* pre-reactive complex for gas-phase ligand exchange between Ga(C2H5)(CH3)2 and Al(CH3)3 to form Ga(CH3)3 and Al(C2H5)(CH3)2, singlet state: ωB97X-D3(BJ) distance between the Ga and C atoms whose bond is broken in the reaction 1.98 Å, Mayer bond order (MBO) of the Ga–C bond cleaved during the reaction 1.05, distance between the Al and C atoms whose bond is broken in the reaction 2.13 Å, Mayer bond order (MBO) of the Al–C bond cleaved during the reaction 0.58, Ga–C distance (bond formed in the reaction) 2.18 Å, bond order (Mayer) of the Ga–C bond formed on going from reactants to products 0.55
* C [Fd-3m, cubic], magnesium–tin complex (Mg_C–Sn_C), +1 charge state, S = 1/2, symmetry close to Cs: HSE06 hybrid DFT total net spin on carbon atoms 0.98 electrons, total net spin on magnesium atoms 0.02 electrons, total net spin on tin atoms 0.01 electrons
* amorphous Si3N4 (NH2: 4.3 nm⁻², NH: 4.3 nm⁻²), C atom (in a molecule with no bond to the surface; bonded to 2 O and C) of intact adsorbed acetic acid, at a coverage of 0.86/nm²: r2SCAN+rVV10 (remark: one small patch, and a learned potential made the glass; the surface is metastable, as it has a lower form) minimum bond distance r_min(C–O) 1.22 Å, d_max(C–O) 1.32 Å, internuclear distance of the carbon-carbon bond 1.51 Å, height relative to the topmost heavy atom of the surface before adsorption 0.3 Å
* SiHCl3/Si-terminated NbSi2(10-12) with an F precoverage of 16.3 nm⁻², cell cross-section 1.53 nm^2: r2SCAN+rVV10//rev-vdW-DF2 (remark: the same calculation in rev-vdW-DF2 missed its lab check on clean surfaces; the surface itself rearranges; the layer has a lower arrangement that the search missed; may include a further rebuilding of the surface) E_ads (negative if bound) -0.34 eV